First-principles data

GGA-PBE predicts that CdZnO2 [Cm] (-3% biaxial strain in the (001) plane) has a mean atomic volume of 14 A^3/atom.